DFT results

PET-OMAD-S (machine-learned potential) run on NaAgBaFeV2O8 in P3m1, +1% biaxial strain in the (0001) plane finished: strain energy = 1.536 meV/atom, half-trace of the in-plane stress tensor (compression negative) = 1.924 GPa
GAM run on Pt5Se9Te in Cm, -2.4% uniaxial strain along [001] finished: near-Fermi-level density of states (DOS, window half-width ≈ 0.4 eV) = 0.293 states/eV per atom
MEAM (force field) run on CoPd in Pmma, +3% biaxial strain in the (001) plane, other dimensions held finished: strain energy = 42.28 meV/atom, half-trace of the in-plane stress tensor (compression negative) = 15.94 GPa
HSE06 run on Ti2AlC in R3m, on the lattice of Ti2GaC finished: computed energy band gap = 0.00 eV [observed: unstrained Ti2AlC (MAX phase, P63/mmc): band gap 0 eV (a metal, no gap)]
PET-OMat-S (machine-learned potential) run on CrFe5In2 in I4/mmm finished: compression modulus = 98 GPa
rev-vdW-DF2 run on Ti3Ta2N4 in C2/m, at 4 GPa finished: computed energy band gap = 0.00 eV
HSEsol run on Co2Pd2Cu3 in Imm2, +2% uniaxial strain along [100], other dimensions held finished: near-Fermi-level density of states (DOS, window half-width ≈ 0.2 eV) = 0.297 states/eV per atom, spin polarisation near the Fermi level = -32.61 %, largest local magnetic moment (spin contribution) = 2.413 Bohr magnetons
r2SCAN+D3(BJ) run on CS14 in R-3m, at 1.5 GPa finished: reciprocal of the direction-averaged inverse hole effective mass = 2.466 m_e
r2SCAN run on CrCo2Sn in Fm-3m, on the lattice of CrRh2Sn finished: near-Fermi-level density of states (DOS, window half-width ≈ 0.2 eV) = 0.964 states/eV per atom, ⟨vF⟩ = 2.156 10⁵ m/s, spin polarisation near the Fermi level = -8.67 %, largest local magnetic moment (spin contribution) = 3.026 Bohr magnetons
optPBE-vdW run on LiSeAsO in Cm finished: lowest zone-centre optic mode frequency (negative when imaginary) = -154.5 cm⁻¹
r2SCAN run on LiScTi2O6 in R3 finished: mean atomic volume = 10.5 Å³ per atom
SCAN run on InGa3BAs5 in R3m, at 4 GPa finished: near-Fermi-level density of states (DOS, window half-width ≈ 0.2 eV) = 0.026 states/eV per atom
PBEsol run on Ag2ZnSnSTe3 in Cm finished: E_f = -0.19 eV/atom
HSE06 run on Sc4PdAg3 in P4/mmm finished: compression modulus = 90 GPa
PBEsol run on SnPtS4 in P-4m2, +1% uniaxial strain along [001] finished: strain energy = 0.333 meV/atom, applied uniaxial stress (σ > 0 for tension) = 0.537 GPa
PBEsol run on WAl8 in I4/mmm, +1% biaxial strain in the (001) plane finished: near-Fermi-level density of states (DOS, window half-width ≈ 0.2 eV) = 0.486 states/eV per atom, strain energy = 1.491 meV/atom, half-trace of the in-plane stress tensor (compression negative) = 1.557 GPa